{"formula": "IrMg3Ca2", "sg": "P6_3/mmc", "case": "(10-10) face, 5.1-Å-thick slab", "xc": "HSE06", "WF [eV]": 2.7}
{"formula": "GaIn5As4Sb2", "sg": "Pmm2", "xc": "r²SCAN0+SOC", "calculated widest band gap in the vicinity of the Fermi level [eV]": 0.832, "calculated ε(lowest unoccupied) − ε(highest occupied) [eV]": 0.832}
{"formula": "Rb2Te5", "sg": "C2/m", "xc": "LDA", "calculated Eg (direct) [eV]": 0.625}
{"formula": "trinickel aluminide", "sg": "P6_3/mmc", "case": "neutral Al antisite on the Ni site, 24 atoms/cell", "xc": "LDA", "electronic density of states near the Fermi level (within about 0.4 eV) [states/eV per atom]": 0.852, "maximum spin magnetic moment on a single atom [μ_B]": 0.000}
{"formula": "Cu2RbI3", "sg": "Pnma", "case": "(001) face, 16.6-Å-thick slab", "xc": "PBEsol", "surface energy [J/m2]": 0.2}
{"formula": "indium monophosphide", "case": "Sr replacing In, substitution level 1/16", "xc": "r2SCAN", "unit-cell edge length a [Å]": 5.958, "avg. dopant–NN distance (4 neighbors) [Å]": 2.873, "lattice volume change on a per-atom basis [%]": 2.624}
{"formula": "Ti3AuC", "sg": "Pm-3m", "case": "neutral C vacancy, 40-atom cell", "xc": "HSE06", "electronic density of states near the Fermi level (within about 0.4 eV) [states/eV per atom]": 0.384}
{"formula": "KHBr2", "sg": "I4/mcm", "case": "(100) face, 14.5-Å-thick slab", "xc": "LDA", "remark": "doubtful: it includes the strain energy of another functional's geometry", "surface energy [J/m2]": 0.2}
{"formula": "Bi5Ba", "sg": "Immm", "case": "(100) face, 7.6-Å-thick slab", "xc": "r2SCAN", "electronic density of states near the Fermi level (within about 0.2 eV) [states/eV per atom]": 0.679}
{"formula": "LiZnCl3", "sg": "Cmc21", "case": "sheet, 1 layer", "xc": "rVV10", "IP [eV]": 7.9}
{"formula": "V2Nb2CN3", "sg": "P3m1", "case": "(11-20) face, 7.2-Å-thick slab", "xc": "PBEsol", "calculated energy gap [eV]": 0.0}
{"formula": "Mg5SrP4", "sg": "P-3m1", "case": "(11-20) face, 6.3-Å-thick slab", "xc": "HSE06", "IP [eV]": 4.8}
{"formula": "TiAl2", "sg": "I41/amd", "case": "Zn substituting for Ti, 1 in 8", "xc": "LDA", "electronic density of states near the Fermi level (within about 0.4 eV) [states/eV per atom]": 0.464}
{"formula": "Pd8MnV2", "sg": "C2/m", "case": "(100) face, 13.2-Å-thick slab", "xc": "r2SCAN", "surface energy [J/m2]": 2.0}
{"formula": "Zn5AuCa6", "sg": "C2/m", "case": "Al replacing Zn (next to 8 Ca), substitution level 1/15", "xc": "r2SCAN", "substitution energy [eV]": 0.0}
{"formula": "Zr2Hf3CN4", "sg": "C2/m", "case": "neutral N self-interstitial, 30 atoms/cell", "xc": "MS0", "electronic density of states near the Fermi level (within about 0.4 eV) [states/eV per atom]": 0.280}